Calculated properties

According to GFN1-xTB (tight binding), ordered Sn₀.₅Ge₀.₂₅Si₀.₂₅ [Fmm2] ((100) in-plane biaxial strain of -0.5%) (remark: doubtful: it relaxed to a cell whose proportions differ from the given one's by over 8%) has a strain energy of 0.096 meV/atom and a ⟨σ∥⟩ (tension positive) of -0.163 GPa.